Simulation summary

Crystal, Symmetry, Case, Functional, Calculated Eg [eV]
ReLi2Cl6, R-3, -, DFT-PBEsol, 0.88
Al2Bi2BaO7, R32, "+1.5% (0001) biaxial strain, out-of-plane dimension fixed", TASK, 5.06